According to binary-encounter-Bethe (BEB) theory on G0W0 levels//ωB97X-D3(BJ), gaseous YCl3(NCMe) (name: (acetonitrile)trichloroyttrium) (remark: not checked against measurements) has a peak total electron-impact ionisation cross-section of 21.4 Å² and an incident electron energy at maximum ionization cross section of 69 eV.